Relaxed structures from a DFT study of an O dangling bond (backed by one Si) near the interface of SiO2 on 3C-SiC(001)

They can include metastable forms and reference structures, such as a clean host or a free molecule. Learned potentials proposed many of the starting structures, and made any amorphous part.

A periodic cell (C78H3O73Si115, net moment 1 μB), relaxed in r2SCAN:
269
Lattice="11.1075 0 0 0 11.1075 0 -0.1106 0.0159 25.7535" pbc="T T T"
O 9.471 7.992 0.013
O 4.947 9.2 0.017
Si 0.575 4.377 0.497
Si 3.507 5.711 0.483
Si 7.898 4.89 0.553
Si 5.775 7.928 0.599
Si 8.618 9.25 0.605
Si 2.719 1.566 0.665
Si 10.994 0.106 0.817
Si 6.668 1.002 0.754
Si 9.389 2.44 0.817
Si 5.163 3.362 0.827
Si 10.238 6.852 0.834
Si 1.492 8.866 0.759
Si 4.195 10.295 0.899
C 2.076 5.063 1.559
C 4.609 6.841 1.606
C 6.478 4.299 1.733
C 7.204 8.566 1.667
C 1.272 0.941 1.761
C 8.048 1.68 1.846
C 3.829 2.527 1.822
C 10.648 3.427 1.767
C 8.926 5.936 1.764
C 0.407 7.759 1.811
C 9.715 10.262 1.782
C 5.506 0.046 1.878
C 2.875 9.448 1.866
Si 2.925 3.84 2.797
Si 5.534 5.586 2.764
Si 1.275 6.402 2.779
Si 8.038 7.25 2.798
Si 3.759 8.096 2.814
Si 8.884 0.407 2.902
Si 0.419 2.192 2.862
Si 7.255 3.014 2.896
Si 9.791 4.692 2.874
Si 10.605 8.999 2.893
Si 6.382 9.836 2.858
Si 2.072 10.745 2.921
Si 4.66 1.3 2.953
C 10.216 1.299 3.934
C 4.23 4.722 3.87
C 11.089 5.567 3.911
C 6.771 6.431 3.911
C 2.521 7.237 3.917
C 9.321 8.109 3.926
C 5.071 8.959 3.908
C 3.364 0.454 4.005
C 5.952 2.173 3.983
C 1.677 3.027 3.957
C 8.523 3.859 3.978
C 0.782 9.865 3.967
C 7.632 10.665 3.988
Si 9.369 2.572 5.046
Si 5.076 3.456 5.023
Si 0.819 4.297 5.034
Si 7.642 5.152 5.023
Si 3.381 5.981 5.006
Si 10.209 6.841 5.008
Si 5.925 7.697 5.018
Si 1.658 8.546 5.011
Si 8.489 9.388 5.047
Si 4.224 10.247 5.034
Si 11.051 0.029 5.051
Si 6.79 0.863 5.055
Si 2.515 1.744 5.062
C 1.23 0.881 6.138
C 8.082 1.715 6.125
C 3.803 2.595 6.13
C 10.646 3.437 6.132
C 6.359 4.302 6.11
C 2.099 5.144 6.117
C 8.929 5.997 6.114
C 4.646 6.846 6.108
C 0.377 7.7 6.101
C 7.206 8.541 6.129
C 2.935 9.401 6.113
C 9.776 10.257 6.121
C 5.503 11.11 6.13
Si 8.93 0.43 7.209
Si 4.652 1.296 7.213
Si 0.382 2.155 7.231
Si 7.219 3.007 7.193
Si 2.943 3.867 7.217
Si 9.781 4.716 7.215
Si 5.501 5.573 7.2
Si 1.235 6.425 7.199
Si 8.076 7.272 7.218
Si 3.787 8.125 7.203
Si 10.64 8.982 7.202
Si 6.363 9.83 7.218
Si 2.081 10.694 7.213
C 3.358 0.446 8.307
C 10.204 1.279 8.302
C 5.949 2.151 8.282
C 1.664 3.017 8.317
C 8.497 3.848 8.293
C 4.221 4.725 8.292
C 11.068 5.577 8.303
C 6.781 6.411 8.292
C 2.498 7.288 8.293
C 9.373 8.133 8.301
C 5.068 8.98 8.298
C 0.799 9.838 8.302
C 7.663 10.682 8.296
Si 6.817 0.866 9.365
Si 2.51 1.736 9.407
Si 9.35 2.555 9.384
Si 5.089 3.437 9.363
Si 0.806 4.299 9.405
Si 7.633 5.126 9.376
Si 3.347 6.007 9.371
Si 10.227 6.861 9.405
Si 5.928 7.693 9.375
Si 1.643 8.564 9.401
Si 8.531 9.412 9.399
Si 4.211 10.265 9.387
Si 11.048 11.108 9.408
C 5.529 0.023 10.417
C 8.927 5.98 10.432
C 7.246 8.533 10.432
C 1.2 0.87 10.486
C 8.096 1.689 10.491
C 3.822 2.614 10.463
C 10.623 3.409 10.465
C 6.356 4.259 10.475
C 2.077 5.19 10.49
C 4.616 6.847 10.451
C 0.388 7.737 10.541
C 2.906 9.414 10.494
C 9.798 10.259 10.552
Si 4.696 1.308 11.501
Si 2.955 3.921 11.544
Si 9.749 4.689 11.509
Si 5.475 5.569 11.521
Si 8.092 7.244 11.524
Si 6.388 9.828 11.46
Si 0.361 2.151 11.589
Si 7.234 2.954 11.564
Si 1.22 6.454 11.643
Si 3.768 8.118 11.561
Si 2.058 10.724 11.577
Si 8.943 0.433 11.658
Si 10.647 8.991 11.699
C 3.401 0.487 12.531
C 6.769 6.413 12.539
C 5.102 9.002 12.5
C 1.702 3.023 12.565
C 8.472 3.847 12.624
C 10.996 5.538 12.591
C 7.628 10.613 12.623
C 5.982 2.096 12.684
C 4.208 4.767 12.693
C 9.355 8.04 12.732
C 10.183 1.336 12.841
C 2.5 7.293 12.832
C 0.805 9.924 12.831
Si 5.988 7.758 13.545
Si 4.252 10.29 13.518
Si 2.673 1.822 13.605
Si 0.785 4.262 13.592
Si 7.488 5.08 13.619
Si 6.637 0.624 13.723
Si 5.088 3.431 13.664
Si 8.366 9.274 13.749
Si 9.959 6.557 13.77
Si 9.426 2.805 13.854
Si 3.613 6.145 13.902
Si 1.864 8.772 13.876
Si 0.2 0.276 13.968
O 3.86 2.627 14.437
O 6.283 4.282 14.438
O 4.881 7.03 14.43
O 3.179 9.545 14.435
O 5.333 11.049 14.415
O 1.553 1.067 14.487
O 10.754 3.515 14.457
H 1.714 4.887 14.489
O 8.636 5.852 14.46
O 7.105 8.495 14.459
H 9.223 9.771 14.811
O 7.552 0.626 15.049
O 10.87 6.58 15.097
O 8.567 2.811 15.256
O 1.174 8.595 15.327
O 3.198 5.742 15.427
O 10.667 0.062 15.463
Si 7.897 1.675 16.207
Si 0.437 7.497 16.219
Si 10.555 0.753 16.931
Si 2.641 5.583 16.923
O 6.568 2.054 17.033
O 0.201 2.182 16.97
O 2.085 4.07 16.96
O 10.436 8.18 17.135
O 8.985 1.051 17.206
O 1.429 6.635 17.152
Si 1.166 3.104 17.859
O 5.69 4.259 17.969
O 5.865 9.553 18.036
O 3.693 5.874 18.118
O -0.029 10.909 18.126
O 6.099 6.902 18.207
Si 6.073 2.751 18.406
O 8.245 8.34 18.427
O 2.146 2.055 18.605
Si 9.768 7.873 18.567
Si 5.204 5.635 18.65
Si 6.679 8.305 18.743
O 0.319 4.075 18.846
O 9.81 6.278 18.865
O 4.788 2.016 19.116
O 7.363 2.801 19.383
Si 10.614 10.454 19.611
Si 3.284 2.175 19.736
Si 10.536 5.101 19.715
O 10.542 8.818 19.654
O 9.108 10.975 19.869
O 5.427 5.49 20.246
O 3.137 3.661 20.336
O 6.475 8.555 20.333
O 9.435 4.166 20.447
O 0.449 0.05 20.723
Si 8.162 3.205 20.731
O 0.355 5.951 20.736
O 6.671 0.017 20.878
O 2.852 1.178 20.942
O 2.043 8.241 20.87
O 4.314 9.743 21.124
Si 8.261 0.273 21.172
Si 5.912 9.74 21.299
O 2.87 5.91 21.449
Si 1.521 6.794 21.44
O 8.569 1.831 21.49
O 7.162 4.012 21.688
Si 5.902 4.997 21.713
Si 1.586 0.549 21.765
Si 3.179 4.374 21.779
Si 3.016 9.128 21.859
O 4.66 4.217 22.392
O 8.717 10.395 22.401
O 2.16 10.341 22.494
O 6.308 6.257 22.6
O 2.091 3.834 22.816
O 0.994 1.547 22.919
O 6.328 9.504 22.851
O 1.121 7.03 23.005
O 3.474 8.165 23.079
O 8.204 7.814 23.33
Si 7.875 9.405 23.378
Si 1.449 2.806 23.862
Si 7.115 6.739 23.892
Si 2.382 7.364 23.97
O 2.962 6.073 24.703
O 0.382 3.577 24.812
O 7.721 5.588 24.828
O 6.059 7.359 24.922
O 8.107 9.888 24.901
O 2.474 2.4 25.033
O 2.004 8.237 25.223
H 7.035 0.237 25.406
O 3.333 0.287 25.749
O 10.06 1.269 25.738
O 5.77 2.225 25.715
O 8.513 3.563 25.704
O 4.347 4.512 25.716
O 10.889 5.771 25.691
O 0.53 10.07 25.749

A periodic cell (C78H3O73Si115, charge +1), relaxed in r2SCAN:
269
Lattice="11.1075 0 0 0 11.1075 0 -0.1106 0.0159 25.7535" pbc="T T T"
O 9.475 7.994 0.011
O 4.951 9.201 0.015
Si 0.575 4.372 0.485
Si 7.899 4.893 0.541
Si 3.504 5.714 0.469
Si 5.774 7.924 0.588
Si 8.613 9.249 0.587
Si 6.67 1.001 0.746
Si 2.719 1.57 0.655
Si 10.994 0.103 0.807
Si 9.39 2.438 0.809
Si 5.164 3.362 0.819
Si 10.239 6.851 0.825
Si 1.495 8.862 0.75
Si 4.195 10.295 0.889
C 2.076 5.062 1.557
C 4.607 6.841 1.605
C 6.479 4.299 1.731
C 7.204 8.564 1.664
C 1.271 0.94 1.758
C 8.048 1.68 1.845
C 3.83 2.526 1.82
C 10.647 3.426 1.766
C 8.928 5.935 1.762
C 0.408 7.758 1.809
C 9.714 10.261 1.776
C 5.507 0.046 1.875
C 2.876 9.449 1.865
Si 2.925 3.841 2.788
Si 5.533 5.588 2.754
Si 1.276 6.4 2.769
Si 8.038 7.25 2.789
Si 3.76 8.095 2.806
Si 6.383 9.833 2.848
Si 8.884 0.406 2.894
Si 4.661 1.3 2.946
Si 0.419 2.191 2.855
Si 7.255 3.016 2.889
Si 9.791 4.692 2.866
Si 10.604 8.998 2.883
Si 2.072 10.745 2.913
C 10.217 1.297 3.933
C 4.231 4.721 3.869
C -0.017 5.566 3.91
C 6.772 6.43 3.908
C 2.521 7.237 3.915
C 9.321 8.109 3.924
C 5.072 8.958 3.907
C 3.364 0.453 4.004
C 5.953 2.172 3.982
C 1.678 3.026 3.954
C 8.523 3.857 3.976
C 0.782 9.865 3.965
C 7.632 10.663 3.986
Si 11.052 0.028 5.047
Si 9.369 2.571 5.042
Si 5.076 3.457 5.018
Si 0.819 4.297 5.029
Si 7.642 5.152 5.018
Si 3.382 5.981 5.002
Si 10.21 6.84 5.002
Si 5.926 7.697 5.013
Si 1.658 8.545 5.005
Si 8.49 9.386 5.043
Si 4.225 10.246 5.029
Si 6.791 0.862 5.05
Si 2.516 1.744 5.057
C 1.231 0.88 6.137
C 8.083 1.714 6.124
C 3.804 2.594 6.129
C 10.648 3.435 6.13
C 6.36 4.301 6.109
C 2.1 5.143 6.115
C 8.93 5.995 6.113
C 4.647 6.845 6.106
C 0.379 7.698 6.099
C 7.208 8.539 6.128
C 2.936 9.4 6.112
C 9.777 10.256 6.12
C 5.504 11.108 6.129
Si 8.931 0.429 7.209
Si 4.653 1.295 7.213
Si 0.383 2.154 7.231
Si 7.22 3.006 7.193
Si 2.944 3.867 7.217
Si 9.782 4.716 7.215
Si 5.502 5.573 7.2
Si 1.236 6.425 7.199
Si 8.077 7.27 7.218
Si 3.788 8.124 7.204
Si 10.641 8.98 7.202
Si 6.364 9.828 7.219
Si 2.083 10.693 7.213
C 3.36 0.444 8.308
C 10.207 1.277 8.302
C 5.95 2.149 8.283
C 1.666 3.016 8.317
C 8.498 3.846 8.293
C 4.223 4.724 8.292
C 11.069 5.576 8.303
C 6.783 6.409 8.293
C 2.499 7.288 8.292
C 9.375 8.13 8.301
C 5.069 8.978 8.299
C 0.8 9.836 8.301
C 7.665 10.679 8.297
Si 6.818 0.864 9.371
Si 2.512 1.734 9.413
Si 9.351 2.554 9.39
Si 5.09 3.436 9.368
Si 0.808 4.298 9.411
Si 7.635 5.125 9.382
Si 3.349 6.005 9.377
Si 10.228 6.86 9.411
Si 5.93 7.692 9.382
Si 1.644 8.562 9.408
Si 8.533 9.411 9.405
Si 4.212 10.263 9.394
Si 11.05 11.107 9.414
C 5.531 0.02 10.42
C 8.93 5.977 10.435
C 7.25 8.53 10.435
C 1.203 0.87 10.488
C 8.099 1.686 10.492
C 3.823 2.612 10.464
C 10.625 3.407 10.467
C 6.359 4.257 10.477
C 2.078 5.189 10.492
C 4.618 6.847 10.455
C 0.389 7.734 10.542
C 2.908 9.413 10.497
C 9.801 10.256 10.552
Si 4.698 1.306 11.513
Si 9.751 4.687 11.521
Si 5.476 5.567 11.534
Si 8.098 7.243 11.538
Si 6.391 9.827 11.472
Si 0.362 2.149 11.602
Si 7.235 2.953 11.575
Si 2.958 3.918 11.555
Si 3.767 8.116 11.575
Si 2.058 10.722 11.59
Si 8.945 0.431 11.671
Si 1.223 6.452 11.655
Si 10.65 8.99 11.712
C 3.403 0.485 12.536
C 6.774 6.41 12.544
C 5.105 8.999 12.506
C 1.703 3.02 12.569
C 8.476 3.843 12.629
C 10.999 5.535 12.596
C 7.633 10.61 12.628
C 5.985 2.094 12.688
C 4.208 4.766 12.698
C 9.361 8.037 12.737
C 10.185 1.335 12.842
C 2.5 7.292 12.835
C 0.805 9.925 12.833
Si 4.254 10.287 13.535
Si 2.676 1.82 13.619
Si 0.79 4.26 13.609
Si 7.491 5.077 13.637
Si 5.993 7.757 13.562
Si 6.644 0.622 13.74
Si 5.089 3.43 13.678
Si 9.97 6.554 13.789
Si 8.375 9.275 13.767
Si 9.422 2.801 13.876
Si 3.609 6.144 13.923
Si 1.856 8.77 13.893
Si 0.197 0.275 13.989
O 3.862 2.625 14.442
O 6.282 4.282 14.443
O 4.883 7.025 14.432
O 3.176 9.54 14.439
O 5.336 11.052 14.419
O 1.554 1.063 14.49
O 10.755 3.51 14.461
H 1.729 4.882 14.496
O 8.643 5.849 14.466
O 7.115 8.491 14.462
H 9.241 9.772 14.82
O 7.568 0.629 15.05
O 10.894 6.571 15.099
O 8.556 2.812 15.262
O 1.151 8.604 15.328
O 3.189 5.745 15.435
O 10.657 0.068 15.469
Si 7.889 1.673 16.229
Si 0.431 7.501 16.24
O 2.059 4.079 16.945
Si 2.637 5.583 16.944
Si 10.555 0.755 16.951
O 6.556 2.065 17.026
O 0.199 2.182 16.965
O 10.411 8.174 17.129
O 8.985 1.054 17.216
O 1.438 6.653 17.159
Si 1.159 3.108 17.864
O 5.709 4.28 17.953
O 5.916 9.592 17.955
O 3.691 5.856 18.129
O -0.021 10.902 18.127
O 6.079 6.93 18.21
Si 6.072 2.771 18.408
O 8.232 8.344 18.435
O 2.148 2.062 18.596
Si 5.218 5.653 18.648
Si 9.741 7.874 18.572
Si 6.64 8.382 18.7
O 0.309 4.075 18.846
O 9.81 6.275 18.857
O 4.785 2.052 19.12
O 7.37 2.808 19.373
O 10.549 8.809 19.647
Si 10.62 10.442 19.616
Si 3.279 2.187 19.736
Si 10.527 5.104 19.718
O 9.119 10.973 19.866
O 5.421 5.467 20.243
O 3.103 3.67 20.336
O 6.475 8.523 20.331
O 9.431 4.17 20.457
O 0.458 0.04 20.723
Si 8.161 3.202 20.731
O 0.352 5.953 20.736
O 2.851 1.187 20.94
O 2.038 8.248 20.873
O 6.676 11.119 20.871
O 4.314 9.745 21.113
Si 8.26 0.268 21.162
Si 5.917 9.722 21.262
Si 1.512 6.803 21.438
O 8.572 1.826 21.482
O 2.864 5.921 21.464
O 7.155 3.996 21.693
Si 5.895 4.982 21.707
Si 1.594 0.544 21.761
Si 3.169 4.381 21.776
Si 3.024 9.132 21.851
O 4.648 4.208 22.389
O 8.721 10.395 22.399
O 2.171 10.344 22.5
O 6.299 6.239 22.603
O 2.081 3.847 22.823
O 6.323 9.497 22.833
O 0.999 1.54 22.924
O 1.112 7.041 23.008
O 3.477 8.17 23.08
O 8.201 7.811 23.334
Si 7.864 9.403 23.355
Si 1.446 2.805 23.851
Si 7.11 6.736 23.878
Si 2.384 7.365 23.957
O 2.956 6.068 24.695
O 0.374 3.563 24.815
O 7.73 5.597 24.828
O 6.052 7.34 24.923
O 8.09 9.882 24.892
O 2.472 2.414 25.037
O 2.021 8.222 25.234
H 7.047 0.232 25.406
O 3.331 0.288 25.746
O 10.058 1.266 25.736
O 5.77 2.223 25.713
O 8.51 3.562 25.703
O 4.35 4.516 25.717
O 10.891 5.768 25.69
O 0.533 10.066 25.746

A periodic cell (C78H3O73Si115, net moment 1 μB), relaxed in HSE06:
269
Lattice="11.1075 0 0 0 11.1075 0 -0.1106 0.0159 25.7535" pbc="T T T"
O 3.445 0.263 0.024
O 10.17 1.254 0.013
O 9.468 7.992 0.04
O 4.943 9.193 0.045
O 0.636 10.058 0.026
Si 0.576 4.378 0.511
Si 3.509 5.711 0.51
Si 7.896 4.885 0.573
Si 5.776 7.926 0.621
Si 8.612 9.248 0.624
Si 2.716 1.555 0.689
Si 10.989 0.107 0.845
Si 6.668 1.001 0.778
Si 9.387 2.439 0.841
Si 5.159 3.357 0.849
Si 1.482 8.866 0.779
Si 10.234 6.851 0.856
Si 4.195 10.289 0.925
C 2.072 5.063 1.576
C 4.611 6.837 1.626
C 6.476 4.297 1.749
C 7.202 8.565 1.688
C 1.271 0.938 1.783
C 3.824 2.522 1.84
C 10.649 3.427 1.782
C 8.921 5.933 1.782
C 0.402 7.758 1.832
C 9.708 10.261 1.8
C 5.506 0.044 1.899
C 8.045 1.682 1.868
C 2.871 9.442 1.883
Si 2.921 3.839 2.81
Si 5.532 5.584 2.779
Si 1.272 6.4 2.792
Si 8.035 7.249 2.813
Si 3.758 8.091 2.829
Si 8.88 0.407 2.918
Si 0.418 2.192 2.877
Si 7.252 3.015 2.912
Si 9.789 4.691 2.887
Si 10.6 8.998 2.908
Si 6.381 9.833 2.874
Si 2.069 10.741 2.936
Si 4.657 1.297 2.969
C 10.214 1.298 3.944
C 4.228 4.72 3.88
C 11.087 5.566 3.922
C 6.768 6.429 3.923
C 2.518 7.235 3.928
C 9.316 8.108 3.937
C 5.068 8.957 3.919
C 3.36 0.451 4.017
C 5.949 2.173 3.995
C 1.675 3.027 3.969
C 8.521 3.858 3.989
C 0.778 9.863 3.978
C 7.629 10.664 4.001
Si 5.072 3.455 5.03
Si 0.815 4.297 5.041
Si 7.639 5.152 5.03
Si 3.378 5.979 5.014
Si 10.206 6.84 5.015
Si 5.922 7.696 5.026
Si 1.655 8.544 5.017
Si 4.222 10.245 5.041
Si 11.048 0.029 5.058
Si 6.787 0.863 5.063
Si 2.512 1.743 5.069
Si 9.366 2.572 5.053
Si 8.486 9.386 5.056
C 1.227 0.881 6.141
C 8.079 1.715 6.128
C 3.8 2.594 6.134
C 10.643 3.437 6.136
C 6.356 4.302 6.114
C 2.097 5.143 6.121
C 8.926 5.997 6.119
C 4.642 6.845 6.112
C 0.374 7.699 6.104
C 7.203 8.54 6.134
C 2.932 9.4 6.116
C 9.774 10.257 6.124
C 5.499 11.109 6.133
Si 8.928 0.43 7.208
Si 4.648 1.295 7.213
Si 0.379 2.155 7.231
Si 7.216 3.008 7.192
Si 2.94 3.866 7.217
Si 9.778 4.717 7.215
Si 5.498 5.573 7.2
Si 1.232 6.425 7.199
Si 8.073 7.272 7.219
Si 3.784 8.124 7.203
Si 10.637 8.981 7.201
Si 6.36 9.829 7.219
Si 2.078 10.693 7.212
C 3.354 0.445 8.304
C 10.201 1.279 8.298
C 5.946 2.151 8.278
C 1.661 3.017 8.314
C 8.493 3.848 8.29
C 4.218 4.725 8.288
C 11.065 5.578 8.3
C 6.778 6.411 8.289
C 2.494 7.289 8.289
C 9.371 8.133 8.298
C 5.064 8.98 8.295
C 0.795 9.838 8.298
C 7.66 10.681 8.292
Si 6.815 0.866 9.357
Si 2.507 1.735 9.401
Si 9.347 2.556 9.376
Si 5.086 3.437 9.354
Si 0.803 4.3 9.398
Si 7.63 5.126 9.368
Si 3.343 6.007 9.362
Si 10.224 6.863 9.398
Si 5.925 7.694 9.368
Si 1.639 8.564 9.394
Si 8.529 9.414 9.392
Si 4.207 10.264 9.381
Si 11.045 11.108 9.4
C 5.526 0.023 10.404
C 8.924 5.982 10.42
C 4.612 6.848 10.439
C 7.243 8.534 10.421
C 1.196 0.871 10.475
C 8.094 1.688 10.479
C 3.818 2.615 10.45
C 10.619 3.41 10.454
C 6.354 4.258 10.464
C 2.073 5.192 10.479
C 0.385 7.739 10.531
C 2.902 9.414 10.484
C 9.795 10.259 10.542
Si 6.384 9.831 11.445
Si 4.693 1.308 11.485
Si 7.231 2.954 11.547
Si 2.953 3.922 11.527
Si 9.745 4.691 11.493
Si 5.472 5.57 11.504
Si 8.091 7.246 11.51
Si 3.763 8.117 11.547
Si 8.941 0.435 11.645
Si 0.356 2.151 11.576
Si 1.218 6.456 11.628
Si 2.053 10.724 11.563
Si 10.644 8.993 11.686
C 3.397 0.488 12.51
C 1.698 3.026 12.545
C 6.766 6.414 12.519
C 5.098 9.002 12.48
C 8.471 3.847 12.603
C 10.99 5.543 12.573
C 7.623 10.617 12.606
C 5.979 2.095 12.663
C 4.205 4.768 12.67
C 9.351 8.042 12.716
C 10.181 1.337 12.825
C 2.498 7.292 12.813
C 0.801 9.927 12.815
Si 5.985 7.759 13.523
Si 4.247 10.29 13.495
Si 2.671 1.824 13.579
Si 5.085 3.432 13.635
Si 0.782 4.267 13.568
Si 7.485 5.079 13.594
Si 6.629 0.626 13.703
Si 8.36 9.278 13.727
Si 9.427 2.808 13.83
Si 9.952 6.558 13.753
Si 3.614 6.143 13.878
Si 1.862 8.773 13.853
Si 0.201 0.279 13.952
O 3.859 2.628 14.405
O 10.754 3.517 14.43
O 6.279 4.28 14.406
O 8.629 5.851 14.434
O 4.876 7.033 14.404
O 7.102 8.495 14.434
O 3.175 9.546 14.411
O 5.327 11.05 14.39
O 1.554 1.07 14.46
H 1.713 4.902 14.46
H 9.215 9.788 14.787
O 7.532 0.642 15.033
O 10.855 6.588 15.083
O 8.568 2.813 15.229
O 1.169 8.591 15.3
O 3.214 5.717 15.399
O 10.675 0.07 15.451
Si 7.896 1.687 16.185
Si 0.444 7.493 16.198
Si 10.557 0.762 16.919
O 2.086 4.075 16.944
Si 2.659 5.578 16.896
O 6.581 2.075 17.026
O 0.211 2.183 16.972
O 1.457 6.64 17.111
O 10.459 8.164 17.14
O 8.987 1.062 17.177
Si 1.176 3.112 17.851
O 5.723 4.27 17.994
O 5.903 9.555 17.973
O 3.711 5.862 18.091
O -0.05 10.921 18.124
O 6.096 6.917 18.199
Si 6.09 2.755 18.408
O 8.258 8.324 18.421
O 2.166 2.076 18.596
Si 9.783 7.872 18.569
Si 5.215 5.646 18.651
Si 6.693 8.312 18.726
O 0.334 4.084 18.837
O 9.832 6.282 18.886
O 4.8 2.022 19.105
O 7.376 2.783 19.387
O 10.542 8.834 19.648
Si 10.606 10.468 19.611
Si 3.298 2.175 19.73
Si 10.552 5.095 19.72
O 9.104 10.983 19.896
O 5.425 5.524 20.25
O 6.476 8.578 20.307
O 3.156 3.646 20.359
O 9.457 4.144 20.436
O 0.449 0.064 20.713
Si 8.173 3.205 20.728
O 0.37 5.931 20.752
O 6.669 0.018 20.905
O 2.857 1.165 20.92
O 2.045 8.22 20.89
O 4.317 9.722 21.14
Si 8.257 0.277 21.198
Si 5.916 9.732 21.302
O 8.556 1.837 21.51
O 2.879 5.895 21.467
Si 1.531 6.774 21.461
O 7.184 4.048 21.658
Si 5.917 5.02 21.707
Si 1.59 0.555 21.751
Si 3.205 4.364 21.796
Si 3.01 9.122 21.869
O 4.692 4.221 22.389
O 8.712 10.402 22.427
O 2.154 10.345 22.479
O 6.322 6.262 22.618
O 2.135 3.824 22.848
O 6.338 9.481 22.848
O 1.009 1.56 22.907
O 1.127 7.004 23.022
O 3.455 8.176 23.103
O 8.213 7.81 23.355
Si 7.875 9.399 23.394
Si 1.459 2.802 23.874
Si 7.121 6.738 23.915
Si 2.375 7.364 23.992
O 2.982 6.094 24.736
O 0.4 3.587 24.822
O 7.712 5.58 24.85
O 6.075 7.365 24.947
O 8.091 9.881 24.92
O 2.459 2.372 25.053
O 1.96 8.23 25.234
H 7.048 0.234 25.437
O 5.768 2.22 25.74
O 8.511 3.56 25.727
O 4.337 4.505 25.744
O 10.883 5.769 25.717
